Computed values

Formula; Space group; Case; Theory; Remark; Result
In2PAs; P213, no. 198; (001) slab, 7.4 Å thick film; DFT (r2SCAN); doubtful: the cells may differ in a second way, such as a distortion that only some of them made, so their differences needn't come from the stated change; ionization energy 5.50 eV
cobalt palladium silicide CoPdSi2; P21/m, no. 11; (010) slab, 6.6 Å thick film; DFT (PBE); -; "mean distance to the nearest neighbour 2.257 Å; distance between the film's outermost nuclei 4.811 Å; shortest distance between two atoms 2.182 Å"
AlIn5P6; P31m; -; DFT (PBE); -; volume 25.4 Å³/atom
4H-CdI2; P63mc; sheet, 1 layer; HSE06@PBE; -; electron affinity 3.56 eV
Al3In3P4As2; Cm; -; DFT (PBE); -; volume 24.5 Å³/atom
InGaAsSb; R3m; -; DFT (PBEsol); -; density of states within about 0.2 eV of the Fermi level 0.112 states/eV per atom
Sn3GeO8; R-3; neutral O vacancy (next to 1 Ge and 2 Sn), 24-atom cell; DFT (r2SCAN); -; "mean outward shift of the defect site's first shell of neighbours -0.052 Å; largest shift of a host atom 0.406 Å"
zirconium platinum silicide ZrPtSi2; Pmn21, no. 31; (100) slab, 6.1 Å thick film; DFT (LDA); -; work function 4.53 eV
clausthalite (PbSe); -; (110) slab, 6.6 Å thick film; RPBE; -; work function 4.21 eV
lanthanum niobium germanide LaNbGe3; P63/mmc, no. 194; -; DFT (PBEsol); -; computed band gap 0.00 eV
Sn3ZrAsTe7; Cm, no. 8; pair in the far arrangement; PET-OMat-S (machine-learned potential); -; interaction energy of the pair (negative for attraction) 0.155 eV
HfSiC2; R3m, no. 160; substitutional phosphorus impurity at the carbon site (P_C) (next to 3 Hf and 1 Si), 7.14% P-doped, at a (0001) biaxial strain of +2.25% (ordered structure's axes); DFT (PBE); -; "net spin moment of the cell 0.912 μB; largest spin moment on one atom 0.065 μB"